DFT results

Formula	Space group	Case	Method	Result	observed
F1 S1 Sb1	#26	-	r2SCAN+D4	theoretical density 4.44 g/cm3; energy relative to competing phases 64 meV atom⁻¹	-
ZnAlSbTe	R3m	-	r2SCAN+rVV10	theoretical density 4.95 g/cm3; energy relative to competing phases 9 meV atom⁻¹; cohesive energy Ec 3.06 eV per atom	-
Cl6 Ni2 Pd1	#12	-	r2SCAN+U	theoretical density 3.68 g/cm3; energy relative to competing phases 29 meV atom⁻¹	-
La1 Pd1 Sb1	#194	spin-unpolarized	DFT (PBE)	theoretical density 7.90 g/cm3; cohesive energy Ec 4.68 eV per atom; DOS(EF) 0.22 per eV per atom	-
O10 V9	#2	-	r2SCAN+U	theoretical density 5.24 g/cm3; energy relative to competing phases 9 meV atom⁻¹	-
Sr2Ta3O9	P4/mbm	-	r2SCAN meta-GGA	theoretical density 7.58 g/cm3; energy relative to competing phases 26 meV atom⁻¹; cohesive energy Ec 7.03 eV per atom; DOS(EF) 0.24 per eV per atom	-
AlPS4	P222	-	r2SCAN+rVV10	theoretical density 2.04 g/cm3; energy relative to competing phases 23 meV atom⁻¹; cohesive energy Ec 3.93 eV per atom	-
Ni1 Te2	#166	-	r2SCAN meta-GGA	theoretical density 6.70 g/cm3; energy relative to competing phases 28 meV atom⁻¹; cohesive energy Ec 3.26 eV per atom; DOS(EF) 0.60 per eV per atom	Ni1 Te2 (melonite, P-3m1): density = 7.575 g/cm³ (X-ray density)
La1 O6 Os1 Ti1	#13	-	r2SCAN meta-GGA	theoretical density 6.52 g/cm3; energy relative to competing phases -3 meV atom⁻¹; cohesive energy Ec 6.40 eV per atom	-
C3 Ni1 U2	#129	-	r2SCAN meta-GGA	theoretical density 12.41 g/cm3; energy relative to competing phases 54 meV atom⁻¹; cohesive energy Ec 6.61 eV per atom; DOS(EF) 0.62 per eV per atom	-
In1 Pd1	#221	-	r2SCAN meta-GGA	theoretical density 10.53 g/cm3; cohesive energy Ec 3.82 eV per atom; DOS(EF) 0.31 per eV per atom	-
Er2 Ni1 Sb2	#115	-	r2SCAN meta-GGA	theoretical density 8.81 g/cm3; DOS(EF) 0.143 per eV per atom	-